With PBE0@PBE, we obtain for InGaY2N4 [P-42m, tetragonal] a calculated E_g^dir of 2.219 eV.
Calculations on LiGaSTe [Aem2, orthorhombic] with PBEsol yield a calculated energy gap of 0.88 eV.
Calculations on Pb2HfSnO6 [P4/mmm] with PBE0 yield a calculated E_g^dir of 4.279 eV.
Calculations on Hf3SSe4Te [P3m1] with r2SCAN yield a calculated energy gap of 0.00 eV.
With PBE+D3(BJ), we obtain for Mg3H4O5 [P-3m1, trigonal] (+0.8% uniaxial strain along [1-100]) a cell volume per atom of 8.2 A^3/atom.
With HSE06@PBE, we obtain for Sr6N2PSb [P4/mmm, tetragonal] a calculated E_g^dir of 1.323 eV.
With PBE, we obtain for CaFCl [P4/nmm] an E_f of -3.17 eV per atom.
Calculations on maslovite (PtBiTe) (+1% biaxial strain in the (001) plane) with SevenNet-0 (machine-learned potential) yield an E(ε) − E(0) of 1.354 meV/atom and an average in-plane stress (tensile positive) of 0.842 GPa.
Calculations on Pb2HgSTe2 [P3m1, trigonal] (on the lattice of Cd2HgSTe2) with revPBE yield a calculated energy gap of 0.25 eV.
Calculations on Ru2GeSi [P21/m, monoclinic] with r2SCAN (remark: doubtful: it includes the strain energy of another functional's geometry) yield an E_f of -0.39 eV per atom.
Calculations on B2 ZrRu [Pm-3m] (at 2 GPa) with r2SCAN (remark: doubtful) yield a mean carrier speed at the Fermi energy of 6.872 10⁵ m/s.
Calculations on ZrNb3C2N2 [P-3m1] (P-3m1 order with 12% unlike pairs) with r2SCAN yield an average DOS within approximately ±0.4 eV of the Fermi level of 0.364 states/eV per atom and a relative energy vs. P3m1 ordering of 21.64 meV/atom.
Calculations on Fe3MnB2 [Fmm2, orthorhombic] with PBEsol yield an E_f of -0.38 eV per atom.
With PBEsol, we obtain for 2H-SiC [P63mc, hexagonal] (started as wurtzite) a ΔE relative to P63mc (form 1) of 3.10 meV/atom.
With PBE, we obtain for CdSnSSe [Pmm2, orthorhombic] an average DOS within approximately ±0.2 eV of the Fermi level of 0.162 states/eV per atom.
Calculations on MnMoN2 [P-6m2] with MACE-MPA-0 (machine-learned potential) (remark: not the ground state) yield a lowest zone-center optical phonon frequency (negative if imaginary) of 184.5 1/cm.